Task: estimate the r²SCAN result for an O atom (bonded to 2 In and 1 Zn; 3.17 Å from the defect) at interstitial H (charge +1; as a hydroxyl; nearest metals Zn at 2.4 Å, In at 2.4 Å, In at 2.7 Å, In at 2.8 Å and In at 3.0 Å) in amorphous In-Ga-Zn oxide (In:Ga:Zn = 4:2:3) (remark: not checked against measurements; a learned potential made the glass; without the cell's charged background, about 0.2 eV higher per unit of positive charge; with the core hole its sign may differ).
Answer: O 1s XPS binding energy shift (initial-state approximation) referenced to the mean of all O sites in the defect-free film -0.45 eV and initial-state oxygen 1s core-electron binding energy minus that of the same atom without the defect 0.18 eV

Q: What does optB88-vdW//r2SCAN+rVV10 give for the reaction O-H* + Hf(NO3)4 → O-Hf(NO3)3* + HNO3 at a full inhibitor layer of acetic acid (bound by AcOH + OH* → C2H3O2* + H2O; 3.4 per nm²) on amorphous SiO2 with 4.1 OH per nm² (1.45 nm² cell) (remark: not checked against measurements; one patch of a glass that a learned potential made; the slab has a lower form)?
A: The ΔETS (vs. separated reactants) is 0.09 eV, the surface reaction barrier starting from the adsorbed state is 1.68 eV, the change in transition-state energy due to the inhibitor (inhibited − uninhibited, most favorable site on each) is 0.61 eV, the reaction energy to the adsorbed products, relative to the separated reactants is 0.05 eV and the reaction energy from the separated reactants to the separated products is -0.17 eV.

Task: estimate the harmonic transition-state theory on RPBE//rev-vdW-DF2 result for NH3* ⟶ NH2* + H* at the Si-terminated (011) facet of PtSi (lattice constants b < a < c).
Answer: log10 of the forward rate constant in s⁻¹ at 200 °C 4.9, log10 of the forward rate constant in s⁻¹ at 300 °C 6.2, log10 of the forward rate constant in s⁻¹ at 400 °C 7.1, log10(k_rev/s⁻¹) at 300 °C, per site at unit coverages -1.0 and log10 of the probability of reaction per surface impingement from the gas at 300 °C -3.5

Q: What does r2SCAN ΔSCF give for a Zn atom (neighbours O at 1.91, 1.98, 2.08 and 2.24 Å; H at 1.79 Å; nearest metal In at 3.08 Å; 1.79 Å from the defect) at interstitial H (charge -1; as H on metal; nearest metals Zn at 1.8 Å, In at 2.0 Å, Ga at 2.8 Å, Ga at 3.1 Å and In at 3.2 Å) in InGaZnO4 in the amorphous phase (remark: not checked against measurements; a learned potential made the glass; usually not the lowest form at this charge; without the cell's charged background, about 0.2 eV higher per unit of positive charge)?
A: The Zn 2p XPS binding energy shift vs. the mean over Zn atoms in the defect-free film is -0.27 eV.

Q: What does r²SCAN give for substitutional Ti on the Zn site in ZnO (in the q = +2 charge state) (remark: such values missed their lab check)?
A: The average change in oxygen 1s binding energy from its perfect-crystal value for 4 atoms 1.8 Å from the defect center (initial-state approximation) is 1.75 eV and the initial-state O 1s core-level shift ΔEB with respect to the perfect crystal for the atom at 3.2 Å from the defect centre is 0.92 eV.

Task: estimate the LAK on r2SCAN geometries result for ZnO (P63mc) with Hf on 6.25% of the Zn sites (2.6×10²¹ cm⁻³) (periodic array of neutral dopants, at the undoped r2SCAN lattice, no spin-orbit coupling) (remark: not checked against measurements).
Answer: impurity scattering potential for electrons (rms matrix element times cell volume) at q = 0.60 Å⁻¹ and 1.05 eV from the conduction band edge 26 eV Å³

Q: What does ωB97M-V/C-PCM//B3LYP-D4 give for the aqueous cleavage of the Si-O bond of Si(CH2SiH3)(OH)2-OSiH3 (a cluster model of a low-k film or a silane's monolayer) by OH⁻ (3 extra explicit H2O, [etchant] = 1 M, associative pathway) (remark: this method missed its lab check)?
A: The free energy of activation ΔG_act (25 °C, max. rise from reactants or any prior minimum) is 57.0 kJ/mol and the log10(k_Eyring/s⁻¹) per bond at 25 °C with 1 mol/L etchant is 2.8.

Task: estimate the HSE result for polar orthorhombic (Pca21) ZrO2 with Ce on 6.25% of the cation sites (stress-free, Zr30Ce2O64 SQS supercell, one configuration) (remark: not checked against measurements).
Answer: ε∞ (mean) 4.75

Task: estimate the ωB97M-V/SMD//B3LYP-D4 with 12 explicit outer waters and a learned potential's vibrations result for the aqueous conversion of [TiO(C2F3O2)(OH)(H2O)3] (octahedral, singlet, ligand bound by 1 carboxyl O) to [Ti(C2F3O2)(OH)3(H2O)2] (octahedral, singlet, ligand bound by 1 carboxyl O) (balanced by liquid water; ligand, in any protonation state: trifluoroacetate) (remark: not checked against measurements; unsure by about 10 kJ/mol).
Answer: standard Gibbs energy difference (products − reactants) at 25 °C 10.0 kJ/mol

Task: estimate the r2SCAN+rVV10 with HSE06 band edges result for Zn in an interstitial position in molybdenite (MoS2) [#194] (remark: a lower state may be missing; such peaks were too low in GaN).
Answer: luminescence band maximum for radiative capture of a hole by the defect with charge 0 0.83 eV

Task: estimate the HSE06 on r2SCAN geometries result for an O atom (bonded to 2 In and 2 Zn; to 1 In, 1 Ga and 1 Zn without the defect; 2.91 Å from the defect) at interstitial H (charge -1; as a hydroxyl; nearest metals Zn at 2.3 Å, Zn at 2.4 Å, Ga at 2.5 Å, Ga at 2.6 Å and In at 2.6 Å) in amorphous In-Ga-Zn oxide (In:Ga:Zn = 3:1:1) (remark: such values missed their lab check; a learned potential made the glass; it may ionize in a larger cell; metals trap two of the electrons, and in HSE06 such forms are almost never as stable as charge +1).
Answer: oxygen-17 quadrupolar coupling C_Q -3.63 MHz

Q: What does HSE06//r2SCAN+rVV10 give for hydroxylated bixbyite In2O3(111), with 3.4 bridging OH per nm² (periodic surface cell, 1.78 nm² in area)?
A: The highest occupied state of the slab relative to the vacuum level is -6.43 eV and the conduction band minimum of the slab relative to vacuum is -3.70 eV.

Q: What does ωB97M-V/C-PCM//B3LYP-D4 give for Si-N bond scission by aqueous HF in Si(NH2)3-NHSi(NH2)3 (a model cluster for Si3N4) (with 3 extra explicit water molecules and 1 M etchant, via an associative route other than the lowest route identified) (remark: this method missed its lab check; ωB97M-V's Si-N barriers are far below those from measured etch rates)?
A: The free energy of activation ΔG_act (25 °C, max. rise from reactants or any prior minimum) is 63.7 kJ/mol.

Q: What does r2SCAN+rVV10//rev-vdW-DF2 give for the reaction CF3C(O)2CHC(CF3)O* → hfac* + O* on Rh(211) (hfac: hexafluoroacetylacetonate) (remark: the same calculation in rev-vdW-DF2 missed its lab check; the slab's lower magnetic state isn't used)?
A: The ETS − EIS, with the adsorbed reactant as initial state is 0.62 eV.

Q: What does ωB97M-V/SMD//B3LYP-D4 give for F⁻-induced Ge–Si bond scission in the SiGe model cluster Ge(GeH3)2(OH)-SiH3 in water (explicit solvation by 3 extra waters, 1 molar etchant, direct channel, not via an adduct) (remark: this method missed its lab check; the change with temperature is unreliable; ωB97M-V's barriers for Ge and SiGe are far above those from measured etch rates)?
A: The free energy of activation ΔG_act (80 °C, max. rise from reactants or any prior minimum) is 152.0 kJ/mol and the log10(k_Eyring/s⁻¹) per bond at 80 °C with 1 mol/L etchant is -9.6.

Task: estimate the r2SCAN-D4//ωB97X-D3(BJ) result for the gas-phase dissociative electron attachment e⁻ + As(iPr)Cl2 → AsCl2⁻ + iPr (remark: not checked against measurements; a ground state's spin is unsure).
Answer: thermochemical threshold Eth(0 K) 0.63 eV